Calculated properties

Q: What does WC give for PdAgCuO4 [Imma]?
A: The calculated band gap is 0.0 eV.